Simulation summary

PBE0-D3(BJ)//ωB97X-D3(BJ) run on gaseous MoCl3(NCMe), name: (acetonitrile)trichloromolybdenum (remark: not checked against measurements) finished: VIE = 7.82 eV, adiabatic ionization energy = 6.87 eV, vertical electron affinity = 1.32 eV, adiabatic electron affinity = 2.22 eV, vertical detachment energy of the anion = 2.81 eV
B2GP-PLYP-D3(BJ)//ωB97X-D3(BJ) run on gaseous MoF5(NCO), name: pentafluoro(isocyanato)molybdenum (remark: not checked against measurements) finished: VIE = 12.42 eV, adiabatic ionization energy = 11.35 eV, vertical electron affinity = 3.53 eV
PBE0-D3(BJ)//ωB97X-D3(BJ) run on gaseous mmp, name: 1-methoxy-2-methyl-2-propoxyl radical (remark: not checked against measurements) finished: VIE = 8.93 eV, IE_ad (rearranged cation structure) = 5.56 eV, vertical electron affinity = 1.60 eV, vertical detachment energy of the anion = 1.91 eV
PBE0-D3(BJ)//ωB97X-D3(BJ) run on gaseous SnH(CF3), name: hydrido(trifluoromethyl)tin (remark: not checked against measurements) finished: VIE = 9.36 eV, adiabatic ionization energy = 8.83 eV, vertical electron affinity = 1.66 eV, adiabatic electron affinity = 1.75 eV, vertical detachment energy of the anion = 1.82 eV
CCSD(T)//ωB97X-D3(BJ) run on gaseous dmamp, name: 1-dimethylamino-2-methyl-2-propoxyl radical (remark: not checked against measurements) finished: VIE = 7.95 eV, IE_ad (rearranged cation structure) = 4.56 eV, vertical electron affinity = 1.65 eV, vertical detachment energy of the anion = 2.20 eV
B2GP-PLYP-D3(BJ)//ωB97X-D3(BJ) run on gaseous InCl2Br, name: bromodichloroindium (remark: not checked against measurements) finished: VIE = 11.13 eV, adiabatic ionization energy = 10.59 eV, vertical electron affinity = 1.22 eV, adiabatic electron affinity = 2.43 eV, vertical detachment energy of the anion = 3.42 eV
ωB97M-V//ωB97X-D3(BJ) run on gaseous Ir(N2), name: (dinitrogen)iridium (remark: not checked against measurements) finished: VIE = 8.14 eV, adiabatic ionization energy = 8.02 eV
ωB97M-V//ωB97X-D3(BJ) run on gaseous RuCl2(NH2), name: amidodichlororuthenium (remark: not checked against measurements) finished: VIE = 8.87 eV, adiabatic ionization energy = 8.76 eV, adiabatic electron affinity = 2.66 eV, vertical detachment energy of the anion = 3.02 eV
CCSD(T)//ωB97X-D3(BJ) run on gaseous FeCl3, name: iron trichloride (remark: not checked against measurements) finished: VIE = 11.56 eV, vertical electron affinity = 3.83 eV, adiabatic electron affinity = 4.02 eV, vertical detachment energy of the anion = 4.34 eV
CCSD(T)//ωB97X-D3(BJ) run on gaseous SnH2Ph, name: dihydrido(phenyl)tin (remark: not checked against measurements) finished: VIE = 7.51 eV, adiabatic ionization energy = 6.78 eV, vertical electron affinity = 1.43 eV, adiabatic electron affinity = 2.04 eV, vertical detachment energy of the anion = 2.52 eV
ωB97M-V//ωB97X-D3(BJ) run on gaseous TiOF, name: fluorooxotitanium (remark: not checked against measurements; unsure, as CCSD(T) disagrees) finished: VIE = 8.67 eV
r2SCAN-D4//ωB97X-D3(BJ) run on gaseous NHBr, name: bromohydridonitrogen (remark: not checked against measurements) finished: VIE = 10.40 eV, vertical electron affinity = 1.04 eV, EA_ad (anion is a loosely bound fragment complex) = 1.51 eV, anion VDE (anion is a weakly bound complex of fragments) = 3.78 eV
r2SCAN-D4//ωB97X-D3(BJ) run on gaseous WF3, name: tungsten trifluoride (remark: not checked against measurements; a ground state's spin is unsure) finished: VIE = 8.92 eV, vertical electron affinity = 1.10 eV, adiabatic electron affinity = 1.11 eV
r2SCAN-D4//ωB97X-D3(BJ) run on gaseous GeH3(SH), name: (sulfanyl)germane (remark: not checked against measurements) finished: VIE = 9.52 eV, adiabatic ionization energy = 9.32 eV
ωB97M-V//ωB97X-D3(BJ) run on gaseous AsEt3, name: triethylarsine finished: VIE = 8.29 eV, adiabatic ionization energy = 7.65 eV
ωB97M-V//ωB97X-D3(BJ) run on gaseous BBrI2, name: bromodiiodoborane finished: VIE = 9.52 eV